Computed values

DD-r2SCAN run on alpha-quartz germanium oxide in P3_121, trigonal, O-site vacancy neighboring F at the O position, global-minimum configuration found for each charge state (remark: not checked against measurements) finished: lowest principal value of the elastic dipole (positive if it expands the crystal) (charge -1, Fermi level at the valence band top) = -10.0 eV, middle principal value of the elastic dipole (positive if it expands the crystal) (charge -1, Fermi level at the valence band top) = -2.5 eV, highest principal value of the elastic dipole (positive if it expands the crystal) (charge -1, Fermi level at the valence band top) = 0.0 eV
LAK with a full core hole on r2SCAN geometries run on amorphous ternary oxide containing indium and zinc in a mole ratio of 1 to 5, O atom (neighbours Zn at 1.94 Å (which has 4 O), Zn at 1.99 Å (4 O), Zn at 2.10 Å (5 O), In at 2.15 Å (6 O); 3.1 Å from the defect) at an O vacancy (charge +2; the missing O was bonded to 4 Zn; nearest metals Zn at 2.2 Å, Zn at 2.2 Å, Zn at 2.3 Å, Zn at 2.6 Å and In at 2.9 Å), broadening of 1 eV, energy axis shifted so the ZnO peak matches experiment (remark: such values missed their lab check; a learned potential made the glass) finished: onset of the O K-edge absorption (where the cross-section reaches 0.25 Mb) = 531.72 eV, centroid of the O K-edge absorption (over 528 to 548 eV) = 538.51 eV, peak energy of the O K-edge absorption (1st of 2 peaks) = 534.3 eV, peak energy of the O K-edge absorption (2nd of 2 peaks) = 539.5 eV
rev-vdW-DF2 run on bare CoSi2(111), ending in a Si-Co-Si trilayer, ordered monolayer of the thiol C4H10S (R-SH → RS* + ½ H2, R = butyl), 5.47 molecules/nm², 2 per cell (remark: this kind of calculation missed its lab check) finished: monolayer thickness (from the uncoated surface's top atom to the molecules', not counting H) = 6.7 Å
HSE06 on r2SCAN+rVV10 geometries run on defective BaZrO3 (perovskite, 8 f.u. cell, 1 Ba vacancy + 1 O vacancy), putative ground state (lowest found), stress-free, Amm2 (remark: not checked against measurements) finished: calculated band gap = 4.01 eV
LC-ωPBE-D3(BJ)/SMD//B3LYP-D4 run on hydrolytic cleavage of the silicon–carbon bond in Si(OH)3-CH2Si(OH)3 (a molecular model for SiC or SiCO) by H3O⁺ in aqueous acid, dissociative mechanism, 3 additional explicit waters, etchant concentration 1 mol/L (remark: this method missed its lab check; probably too high, as the hydronium must stay beside the bond) finished: Gibbs energy of the reactant complex relative to the separated reactants (25 °C) = 32.8 kJ/mol, Gibbs energy of the first transition state relative to the separated reactants (H transfer, 25 °C) = 164.6 kJ/mol, Gibbs energy of the first intermediate relative to the separated reactants (with the bond whole, 25 °C) = 144.2 kJ/mol, Gibbs energy of the second transition state relative to the separated reactants (Si-C breaks and H transfer, 25 °C) = 164.0 kJ/mol, Gibbs energy of the second intermediate relative to the separated reactants (with the bond broken and nothing in its place, 25 °C) = 150.4 kJ/mol, Gibbs energy of the product complex relative to the separated reactants (25 °C) = -43.2 kJ/mol
HSE run on V_O + S near the interface of a-SiO2 on a-InGaZnO4, d_int = 0.3 Å (in a-SiO2, from interface #1) (remark: one site in one model; a nearby site is lower; a lower state of another sort isn't counted; the passivant doesn't stay bonded at the defect; includes a wider rearrangement of the stack; an unsure charge correction; its depth differs with its charge; not checked against measurements) finished: binding energy (positive if bound) relative to a free S atom (Fermi level at the VBM of amorphous InGaZnO4) = 4.74 eV
PBE0-D3(BJ)/SMD//B3LYP-D4 run on Si–H bond breaking in the silicon cluster model Si(SiH3)(OH)2–H by the HF2⁻ anion and NH4⁺ cation in aqueous solution, associative route in 1 M pre-associated etchant with 3 extra explicit solvent waters (remark: this method missed its lab check; the change with temperature is unreliable) finished: log10 of the Eyring rate per bond in s⁻¹ (80 °C, 1 mol/L of preassociated etchant) = 3.0
harmonic transition-state theory on r2SCAN+rVV10//rev-vdW-DF2 run on the reaction IrO(cod)* → Ir(cod)* + O* on Ir(100), cod: 1,5-cyclooctadiene (remark: the same calculation in rev-vdW-DF2 missed its lab check on barriers) finished: log10 of the forward rate constant in s⁻¹ (200 °C) = 8.5, log10 of the forward rate constant in s⁻¹ (300 °C) = 9.3, log10 of the forward rate constant in s⁻¹ (400 °C) = 9.9, log10 of the backward rate constant in s⁻¹ (300 °C, per site at unit coverages) = 5.5